Calculated properties

formula	case	functional	remark	intrinsic-atomic-orbital (IAO) charge of Al (ground state) [e]
amorphous Al2O3/amorphous InGa3Zn2O8 heterostructure	Al atom (bonded to 4 O at 1.74 to 1.78 Å; 2.2 Å from the defect's centre; 0.1 Å into the amorphous InGa3Zn2O8 from the interface) at an O vacancy (charge 0; 0.2 Å into the amorphous InGa3Zn2O8 from the interface) in a stack	HSE06	one small model of the interface	1.28